Computed values

HSE predicts that Hg₃Mg₃Se₅Te (P3m1) has a formation energy of -0.82 eV/atom. r²SCAN gives AlGaN₈Sc₆ (C2) a mean distance from the Al site to its 6 nearest neighbours of 2.148 Å. rev-vdW-DF2 predicts that Zr2Se3Te (C2/m) (+1.5% uniaxial strain along [010]) has a density of states within about 0.4 eV of the Fermi level of 0.219 states/eV per atom, an energy relative to the unstrained cell of 1.260 meV/atom and a uniaxial stress, positive in tension of 1.137 GPa. PET-MAD-S 1.6 (machine-learned potential) gives Ag₉Cu (Pmmm) a formation energy of 0.04 eV/atom.